DFT results

## AuAgSn (space group F-43m)
DFT (LDA) results
formation energy from the elements: -0.09 eV per atom

## Nb5Pb (space group Cmmm)
DFT-HSE06 results
formation energy from the elements: -0.01 eV per atom

## BeMn3O6 (space group R3)
TPSS results
remark: doubtful: it includes the strain energy of another functional's geometry
formation energy from the elements: -1.87 eV per atom

## CuGePS (space group R3m)
PET-OMAD-S (machine-learned potential) results
formation energy from the elements: -0.26 eV per atom

## K2CdZnF6 (space group Fm-3m)
DFT-r2SCAN results
formation energy from the elements: -2.76 eV per atom

## Sr2Sn (space group Fm-3m)
RPA@r2SCAN results
formation energy from the elements: -0.69 eV per atom

## Al7As2Sb5 (space group R3m)
DFT (LDA) results
remark: doubtful: it includes the strain energy of another functional's geometry
formation energy from the elements: -0.25 eV per atom

## Ba3SrPt2I2 (space group Pm)
DFT-r2SCAN results
formation energy from the elements: -1.34 eV per atom